{"formula": "Bi2 O2 Te1", "sg": "I4/mmm, #139", "case": "face: (0 0 1)", "xc": "r²SCAN+rVV10, with faces that a learned potential relaxed and DFT didn't", "formation energy of a 5 nm nanoparticle from MLIP-relaxed slabs (no DFT relaxation) [eV/atom]": -0.928}